Q: What does r²SCAN+rVV10 give for the reaction O-Si(SiCl3)Cl2* + iPrOH → O-Si(SiCl3)Cl(OiPr)* + HCl (co-reactant's ligand exchange; following O-H* + Si2Cl6 → O-Si(SiCl3)Cl2* + HCl; the grafted Si is bonded to one O of the surface; SiCl3 = trichlorosilyl) on OH-terminated α-cristobalite SiO2(101) with 4.9 OH nm⁻² as single silanols (1.63 nm² cell) (remark: charges from the smooth valence density)?
A: The net charge on the reacting Si atom from Bader analysis of the transition state is 2.37 e and the net charge on the reacting Cl atom from Bader analysis of the transition state is -0.72 e.